First-principles data

compound; system; theory; remark; result
m-zirconium oxide; Si–Ge defect pair (Si_Zr–Ge_Zr), charge +1, spin 1/2, about C1 symmetry, nucleus: Si with 4 O at 1.64 to 1.68 Å, part of the defect, 2.84 Å from the atom with the most spin; r2SCAN on HSE06 geometries; -; net spin on the atom (in its Voronoi cell) -0.005 electrons
a-SiO₂/1L-MoS₂ heterostructure; "O atom (bonded to 2 Si at 1.62 to 1.65 Å with an angle of 119°; 2.7 Å from the defect's centre; 6.0 Å into the amorphous SiO2 from the other interface) at an O vacancy (charge 0; 7.6 Å into the amorphous SiO2 from the interface) in a stack"; HSE06 on HSE06+D3(BJ) geometries; one small model of the interface; intrinsic-atomic-orbital (IAO) charge of O (ground state) -0.92 e
rocksalt-structured AlN with 16.7% of its cation sites taken by Be and 16.7% by Ge; zero stress, one Al₃₂Be₈Ge₈N₄₈ special quasirandom structure (SQS); r2SCAN+rVV10; -; "mean Bader charge of Al 2.54 e; mean Bader charge of Ge 2.21 e; mean Bader charge of Be 1.74 e; mean Bader charge of N -2.35 e"
the reaction Rh(acac)(CO)2* → Rh(CH3C(O)CHC(CH2)O)(CO)2* + H* on Rh(111) precovered with 3.8 CO per nm²; 1.57 nm² cell, acac: acetylacetonate; r2SCAN+rVV10//rev-vdW-DF2; "the same calculation in rev-vdW-DF2 missed its lab check on clean surfaces' barriers; the slab's lower magnetic state isn't used"; "activation barrier from the adsorbed reactant 0.45 eV; energy of the transition state relative to the gas-phase reactant -3.75 eV; energy of the transition state less that on the clean surface, both relative to the gas -0.13 eV"
adsorbate-free Ta(110); "surface Ta atom (bonded to 10 Ta, and to 2 Cl and Mo of the adsorbate; 0.2 Å above the adsorbate-free surface's top heavy atom; one of 2 alike) beside reacted MoCl5 (split into Mo (on Ta) and 5 × Cl (on Ta)), coverage 0.81 × 10¹⁴ cm⁻²"; RPBE ΔSCF on r2SCAN+rVV10 geometries; "its lab check passed, but had no case like this; other products may be lower"; "core-level Ta 4f7/2 binding energy (from the Fermi level, calibrated to one measured line) 22.36 eV; core-level Ta 4f7/2 binding-energy shift (relative to the substrate's own line) 0.80 eV"
bare (0001)-oriented slab of hexagonal La₂O₃; "surface O atom (bonded to O and 4 La; 2.2 Å below the adsorbate-free surface's top heavy atom) beside reacted F2 (split into 2 × F (on La)), coverage 0.83 × 10¹⁴ cm⁻²"; HSE06 ΔSCF on r2SCAN+rVV10 geometries; "its lab check passed, but had no case like this; other products may be lower; a little less sure, as it converged slowly"; core-level O 1s binding energy (from the vacuum level of the adsorbate-free surface, calibrated to one measured line) 536.25 eV
amorphous gallium zinc oxide with an atomic Ga:Zn ratio of 5:1; "O atom (bonded to 3 Ga; 1.69 Å from the defect) at an O vacancy with one H 4.0 Å away (charge +1; as H on metal; the missing O was bonded to 3 Ga; the metals nearest to the vacant site are Ga at 1.7 Å, Ga at 2.1 Å, Ga at 2.4 Å, Ga at 3.0 Å and Ga at 3.4 Å)"; r²SCAN; "such values missed their lab check; a learned potential made the glass; includes a lasting rearrangement of the glass"; "quadrupole coupling C_Q of ¹⁷O 6.70 MHz; field-gradient asymmetry η 0.43"
wurtzite-phase ZnO(0001) film with top and bottom RuAl(110) electrodes shorted together; 8-cation-layer film, RuAl electrodes (CsCl structure) strained to the film's lattice, monodomain, sharp interfaces; r2SCAN+rVV10; not checked against measurements; "lower principal strain of the electrode to fit the film (positive if tensile) -6.2 %; higher principal strain of the electrode to fit the film (positive if tensile) -4.3 %"